First-principles data

HSE06 on r2SCAN+rVV10 geometries predicts that polar orthorhombic (Pca21) HfO2 with Sc on 6.25% of the cation sites and compensating vacancies on 1.56% of the O sites (stress-free, one quasi-random Hf30Sc2O63 cell, uniform polarization reversal with the polar and spacer layers swapping roles) (remark: not checked against measurements; may be too low, as this method's own top may lie elsewhere; another path to the same state is lower) has a transition-state energy for polarization switching, relative to the initial polar state of 57.3 meV per formula unit.

r2SCAN+rVV10 predicts that polar orthorhombic (Pca21) HfO2 with Ce on 6.25% of the cation sites ((001) film at 0% biaxial strain, one quasi-random Hf30Ce2O64 cell, uniform polarization reversal with the polar and spacer layers swapping roles) (remark: not checked against measurements) has a transition-state energy for polarization switching, relative to the initial polar state of 74.9 meV per formula unit, an end-point energy difference of the switching path (final minus initial) at fixed dopant arrangement of 0.0 meV per formula unit and a P_s = ΔP/2 along the c axis of 51.6 μC/cm2.

r2SCAN+rVV10 predicts that wurtzite AlN with Ca on 4.17% of the cation sites and O on 4.17% of the anion sites (stress-free, one Al₄₆Ca₂N₄₆O₂ SQS, homogeneous ferroelectric reversal along the path through the layered-hexagonal nonpolar reference) (remark: not checked against measurements) has a transition-state energy for polarization switching, relative to the initial polar state of 214.5 meV per formula unit, an end-point energy difference of the switching path (final minus initial) at fixed dopant arrangement of 3.3 meV per formula unit and a P_s = ΔP/2 along the c axis of 129.2 μC/cm2.

r2SCAN+rVV10 gives wurtzite Al₀.₇₅Sc₀.₂₅N containing 16.7 at.% yttrium relative to total cations ((0001) film, in-plane biaxial strain -1%, a single quasi-random Al₂₈Sc₁₂Y₈N₄₈ configuration, best (lowest) unconstrained path found for reversing P in 48 f.u.) (remark: not checked against measurements) a transition-state energy for polarization switching, relative to the initial polar state of 53.1 meV per formula unit.

HSE06 on r2SCAN+rVV10 geometries gives Y- and F-doped o-ZrO₂ (Pca2₁), Y on 12.5% of cation sites and F on 6.25% of anion sites (stress-free, one Zr₂₈Y₄O₆₀F₄ SQS, homogeneous ferroelectric reversal along the tetragonal-mediated path) (remark: not checked against measurements; the tetragonal structure is distorted) a transition-state energy for polarization switching, relative to the initial polar state of 44.0 meV per formula unit.

r2SCAN+rVV10 gives polar orthorhombic (Pca21) HfO₂ with Mg on 3.12% of the cation sites and compensating vacancies on 1.56% of the O sites (uniform switching through the tetragonal structure, (111) film, ε_biax = -3%, one quasirandom Hf₃₁MgO₆₃ cell) (remark: not checked against measurements) a transition-state energy for polarization switching, relative to the initial polar state of 41.0 meV per formula unit, an end-point energy difference of the switching path (final minus initial) at fixed dopant arrangement of 13.8 meV per formula unit, a P_s = ΔP/2 along the c axis of 54.6 μC/cm2 and an out-of-plane P_s of 33.0 μC/cm2.

HSE06 on r2SCAN+rVV10 geometries gives wurtzite Al₀.₆₇Sc₀.₃₃N containing 12.5 at.% yttrium relative to total cations (stress-free, one Al₂₆Sc₁₆Y₆N₄₈ SQS, homogeneous ferroelectric reversal along the path through the layered-hexagonal nonpolar reference) (remark: not checked against measurements) a transition-state energy for polarization switching, relative to the initial polar state of 90.0 meV per formula unit.

DFT-r2SCAN predicts that polar orthorhombic (Pca21) ZrO2 with Nb on 12.5% of the cation sites and N on 6.25% of the anion sites (stress-free, one quasi-random Zr28Nb4O60N4 cell, uniform polarization reversal with oxygen crossing the cation planes, through Pbcm) (remark: not checked against measurements) has a transition-state energy for polarization switching, relative to the initial polar state of 122.8 meV per formula unit, an end-point energy difference of the switching path (final minus initial) at fixed dopant arrangement of 6.9 meV per formula unit and a P_s = ΔP/2 along the c axis of 67.6 μC/cm2.

DFT-r2SCAN predicts that polar orthorhombic (Pca21) ZrO₂ with Sn on 12.5% of the cation sites (stress-free, one Zr₂₈Sn₄O₆₄ SQS, homogeneous ferroelectric reversal along the tetragonal-mediated path) (remark: not checked against measurements) has a transition-state energy for polarization switching, relative to the initial polar state of 39.3 meV per formula unit, an end-point energy difference of the switching path (final minus initial) at fixed dopant arrangement of 1.5 meV per formula unit and a P_s = ΔP/2 along the c axis of 44.6 μC/cm2.

DFT-PBEsol predicts that polar orthorhombic (Pca21) HfO2 with Sr on 3.12% of the cation sites and compensating vacancies on 1.56% of the O sites (stress-free, one quasi-random Hf31SrO63 cell, uniform polarization reversal with the polar and spacer layers swapping roles) (remark: not checked against measurements; another path to the same state is lower) has a transition-state energy for polarization switching, relative to the initial polar state of 95.8 meV per formula unit.

HSE06 on r2SCAN+rVV10 geometries gives wurtzite AlN with Mg on 8.33% of the cation sites and O on 8.33% of the anion sites (stress-free, one Al₄₄Mg₄N₄₄O₄ SQS, most favourable unconstrained ferroelectric reversal path identified in a cell of 48 f.u.) (remark: not checked against measurements) a transition-state energy for polarization switching, relative to the initial polar state of 77.8 meV per formula unit.

DFT-PBEsol predicts that Ca and Hf co-doped wurtzite GaN (8.33% and 8.33% of cation sites, respectively) (stress-free, one Ga₄₀Ca₄Hf₄N₄₈ SQS, most favourable unconstrained ferroelectric reversal path identified in a cell of 48 f.u.) (remark: not checked against measurements) has a transition-state energy for polarization switching, relative to the initial polar state of 86.6 meV per formula unit.

HSE06 on r2SCAN+rVV10 geometries predicts that wz-GaN with Zr and compensating vacancies on 18.8% and 6.25% of the cation lattice sites, respectively (stress-free, one Ga₃₆Zr₉N₄₈ SQS, homogeneous ferroelectric reversal along the path through the layered-hexagonal nonpolar reference) (remark: not checked against measurements; includes an atom's hop to another site) has a transition-state energy for polarization switching, relative to the initial polar state of 299.1 meV per formula unit.

r2SCAN+rVV10 predicts that Pca2₁ HfO₂ ((111) orientation, +3% biaxial strain, uniform P reversal, polar ↔ spacer layer exchange) (remark: not checked against measurements) has a transition-state energy for polarization switching, relative to the initial polar state of 44.8 meV per formula unit, a P_s = ΔP/2 along the c axis of 44.3 μC/cm2 and an out-of-plane P_s of 25.0 μC/cm2.

DFT (LDA) gives wurtzite GaN containing 8.33 at.% yttrium relative to total cations (stress-free, one Ga₄₄Y₄N₄₈ SQS, most favourable unconstrained ferroelectric reversal path identified in a cell of 48 f.u.) (remark: not checked against measurements) a transition-state energy for polarization switching, relative to the initial polar state of 102.6 meV per formula unit.

DFT-r2SCAN predicts that polar orthorhombic (Pca21) Hf0.5Zr0.5O2 with Be on 3.12% of the cation sites and compensating vacancies on 1.56% of the O sites (stress-free, one quasi-random Zr16Hf15BeO63 cell, lowest unconstrained path found for polarization reversal in 32 formula units) (remark: not checked against measurements) has a transition-state energy for polarization switching, relative to the initial polar state of 30.0 meV per formula unit.

DFT-r2SCAN gives Nb- and N-doped o-HfO₂ (Pca2₁), Nb on 3.12% of cation sites and N on 1.56% of anion sites (cell relaxed to zero stress, single Hf₃₁NbO₆₃N SQS, all units switched together through Pbcm, oxygen penetrating the cation planes) (remark: not checked against measurements) a transition-state energy for polarization switching, relative to the initial polar state of 175.2 meV per formula unit, an end-point energy difference of the switching path (final minus initial) at fixed dopant arrangement of 4.5 meV per formula unit and a P_s = ΔP/2 along the c axis of 69.0 μC/cm2.

HSE06 on r2SCAN+rVV10 geometries gives wurtzite GaN containing 16.7 at.% erbium relative to total cations (stress-free, one Ga₄₀Er₈N₄₈ SQS, homogeneous ferroelectric reversal along the path through the layered-hexagonal nonpolar reference) (remark: not checked against measurements) a transition-state energy for polarization switching, relative to the initial polar state of 363.4 meV per formula unit.

DFT-PBEsol predicts that polar orthorhombic (Pca21) ZrO2 with Ca on 3.12% of the cation sites and compensating vacancies on 1.56% of the O sites ((001) film at +1% biaxial strain, one quasi-random Zr31CaO63 cell, uniform polarization reversal through the tetragonal structure) (remark: not checked against measurements) has a transition-state energy for polarization switching, relative to the initial polar state of 33.4 meV per formula unit, an end-point energy difference of the switching path (final minus initial) at fixed dopant arrangement of 11.1 meV per formula unit and a P_s = ΔP/2 along the c axis of 46.2 μC/cm2.

HSE06 on r2SCAN+rVV10 geometries predicts that the wurtzite polymorph of AlN with 2.08 vacancies per 100 cation sites charge-balanced by 2.08 vacancies per 100 N sites (zero stress, Al₄₇N₄₇ supercell, homogeneous polarization switching via the layered hexagonal phase) (remark: not checked against measurements) has a transition-state energy for polarization switching, relative to the initial polar state of 172.0 meV per formula unit.

DFT (LDA) gives wurtzite AlN doped with B (16.7% of all cation sites), with the dopants filling adjacent c-planes in sequence (zero stress, Al₄₀B₈N₄₈ supercell, homogeneous polarization switching via the layered hexagonal phase) (remark: not checked against measurements) a transition-state energy for polarization switching, relative to the initial polar state of 336.9 meV per formula unit and an end-point energy difference of the switching path (final minus initial) at fixed dopant arrangement of -0.1 meV per formula unit.

HSE06 on r2SCAN+rVV10 geometries gives Be and Hf co-doped wurtzite AlN (4.17% and 4.17% of cation sites, respectively) (stress-free, one Al₄₄Be₂Hf₂N₄₈ SQS, homogeneous ferroelectric reversal along the path through the layered-hexagonal nonpolar reference) (remark: not checked against measurements) a transition-state energy for polarization switching, relative to the initial polar state of 199.5 meV per formula unit.

DFT-PBEsol predicts that polar orthorhombic (Pca21) ZrO2 with Cd on 6.25% of the cation sites and compensating vacancies on 3.12% of the O sites (stress-free, one quasi-random Zr30Cd2O62 cell, lowest unconstrained path found for polarization reversal in 32 formula units) (remark: not checked against measurements) has a transition-state energy for polarization switching, relative to the initial polar state of 29.0 meV per formula unit.

DFT (LDA) gives polar orthorhombic (Pca21) ZrO₂ with Gd on 6.25% of the cation sites and compensating vacancies on 1.56% of the O sites (uniform switching through the tetragonal structure, (111) film, ε_biax = 0%, one quasirandom Zr₃₀Gd₂O₆₃ cell) (remark: not checked against measurements) a transition-state energy for polarization switching, relative to the initial polar state of 26.7 meV per formula unit, an end-point energy difference of the switching path (final minus initial) at fixed dopant arrangement of 15.3 meV per formula unit and a P_s = ΔP/2 along the c axis of 49.5 μC/cm2.